Simulation summary

HSE06 gives a mercury substitutional on aluminum (Hg_Al) in corundum (alumina) (spin-1/2 center with charge 0 and roughly C1 symmetry) a net spin on all the Al atoms of -0.01 electrons, a net spin on all the Hg atoms of 0.24 electrons and a net spin on all the O atoms of 0.77 electrons.